Computed values

Calculations on an In atom (bonded to 6 O; 2.92 Å from the defect) at interstitial H (charge -1; as H on metal; nearest metals Zn at 1.6 Å, Zn at 1.9 Å, In at 2.9 Å, Zn at 3.0 Å and Zn at 3.0 Å) in amorphous In-Zn mixed oxide with a molar In-to-Zn ratio of 1:3 with HSE06 on r2SCAN geometries (remark: such values missed their lab check, which had only other elements; a learned potential made the glass; usually not the lowest form at this charge) yield a ¹¹⁵In NQCC (C_Q) of -241 MHz.
With transition-state theory with Eckart tunneling on ωB97M-V//ωB97X-D3(BJ), we obtain for the gas-phase reaction MoO2Br2 + Si(OH)(CH3)(OSiH3)2 → MoO2(OSi(CH3)(OSiH3)2)Br + HBr (second reactant: a molecular model of a silanol beside a methyl; surface modeled: a low-k organosilicate) (remark: not checked against measurements) a log10(k∞/cm³ molecule⁻¹ s⁻¹) at 100 °C of -21.1, a log10(k∞/cm³ molecule⁻¹ s⁻¹) at 200 °C of -20.3, a log10(k∞/cm³ molecule⁻¹ s⁻¹) at 300 °C of -19.7 and a log10(k∞/cm³ molecule⁻¹ s⁻¹) at 400 °C of -19.3.
With r2SCAN on r2SCAN+rVV10 geometries, we obtain for one H2 molecule in SiOₓ glass (x = 1.5, simulated as Si44O66) (remark: not checked against measurements; the glass is a bond-switching model) an activation energy for permeation, from the gas phase to the top of the easiest path through the glass (median of 5 cells) of 0.39 eV and an overall diffusion barrier along the optimal minimum-energy path (MEP) through the glass, referenced to the lowest-energy site (5-cell median) of 0.45 eV.
Calculations on a pair of neutral Cd and Au atoms in vacuum (ΔE = E_pair − ΣE_atom, lowest electronic state identified) with scalar-relativistic ωB97M-V (remark: not checked against measurements) yield an interatomic potential at 1.5 Å of 37.14 eV, an interatomic potential at 1.6 Å of 23.79 eV, an interatomic potential at 1.8 Å of 9.157 eV, an interatomic potential at 2 Å of 2.882 eV, an interatomic potential at 2.2 Å of 0.317 eV and an interatomic potential at 2.4 Å of -0.606 eV.
With hybrid DFT (HSE06), we obtain for La-site Zr in hexagonal lanthanum oxide (remark: this charge state isn't settled) a dNN(Zr–O) at q = +1 of 2.04 Å, an off-centre displacement of the Zr atom at charge +1 of 0.24 Å, a dNN(Zr–O) at q = -1 of 2.06 Å and an off-centre displacement of the Zr atom at charge -1 of 0.51 Å.
Calculations on the gas-phase dissociative electron attachment e⁻ + SeCl(NEtMe) → SeCl⁻ + NEtMe with r2SCAN-D4//ωB97X-D3(BJ) (remark: not checked against measurements) yield a thermodynamic threshold (T = 0 K) of -0.16 eV.
Calculations on an extra Sb atom in OSG (SiCOH) in which one quarter of the bridges are CH2 (averaged over the lowest-energy site in each cell) with PBEsol on r2SCAN geometries (remark: not checked against measurements; the glass is a bond-switching model; inside a band) yield a (+3/+2) thermodynamic transition level above the valence band edge of -0.59 eV and a (+2/+1) thermodynamic transition level above the valence band edge of -0.27 eV.
Calculations on m-phase HfO2 (P21/c) with a tin content of 6.25% of all cations (film constrained in plane to the (111) net of the polar phase, biaxially strained by 0%, own lowest-energy orientation, alloy modeled by one Hf30Sn2O64 SQS) with r2SCAN+rVV10 (remark: the monoclinic phase is strongly distorted) yield an effective coordination number of tin of 5.9, a mean Sn bond length of 2.070 Å, an effective coordination number of hafnium of 6.2, a mean Hf bond length of 2.112 Å, an effective coordination number of oxygen of 3.2 and a mean O bond length of 2.113 Å.